Formula, Case, Method, Remark, Atoms-in-molecules (AIM) charge on the As undergoing attack [e], Leaving Se Bader charge [e], QTAIM charge of the molecule's Cl atom [e], net atomic charge of the transferred H from Bader analysis [e]
glassy As2Se3, "reaction As-Se + HCl → As-Cl + H-Se of one molecule with one As-Se bond, post-reaction structure for one scissile bond (2.42 Å, chosen for a low TS), attacked As center bound to 3 Se, leaving-group Se to 2 As at 105° to the scissile bond", r2SCAN+rVV10, a learned potential made the glass; the attacked bond doesn't fully break, 0.72, 0.00, -0.60, 0.01